Calculated properties

Q: What does HISS give for In2 N6 Sc3 Y1 (#156)?
A: The elastic stiffness coefficient c13 is 100.5 GPa, the elastic stiffness coefficient c33 is 431.0 GPa, the elastic stiffness coefficient c44 is 123.4 GPa, the Poisson's ratio (Voigt–Reuss–Hill average) is 0.231, the polycrystalline longitudinal sound velocity is 8.041 km s⁻¹ and the v_t (polycrystal) is 4.753 km s⁻¹.

Task: estimate the DFT-HSE06 result for Be2 Se1 Te3 Zn2 (#8).
Answer: electron band mass 0.22 mₑ

Task: estimate the MACE-MPA-0 (machine-learned potential) result for In1 O6 Sc1 Sn1 Sr1 (#146).
Answer: formation energy -2.49 eV atom⁻¹

Task: estimate the DFT-r2SCAN result for Cd5 Hg1 S1 Te5 (#156).
Answer: lowest ω_opt(Γ) (< 0 if imaginary) 16.73 cm^-1

Task: estimate the MACE-MPA-0 (machine-learned potential) result for As1 Ba4 Bi1 O8 (#65).
Answer: atomic volume 17.5 Å^3/atom

Task: estimate the LAK result for SnGeHfO6 (P312).
Answer: atomic volume 11.3 Å^3/atom

Task: estimate the DFT-r2SCAN result for In1 O4 W1 (#65).
Answer: atomic volume 12.0 Å^3/atom

Task: estimate the DFT-r2SCAN result for Pd3 Sn1 (#59).
Answer: lattice parameter a 4.628 Å, unit cell dimension b 5.758 Å, lattice parameter c 4.804 Å, density 11.36 g cm⁻³ and mean nearest-neighbour (NN) spacing 2.787 Å